{"formula": "gallium nitride", "case": "substitutional P impurity at the Ga site, charge state +2, C_3v symmetry", "xc": "PBEsol at r2SCAN's lattice", "mean distance from P to 4 N neighbours (for the defect's P) [Å]": 1.705}
{"formula": "beta-silicon nitride", "case": "Ti–P defect pair (Ti_Si–P_Si), charge state +1, C1 symmetry", "xc": "DFT (r2SCAN)", "mean distance from P to 4 N neighbours (for the defect's P) [Å]": 1.648, "net spin moment [μB]": 0}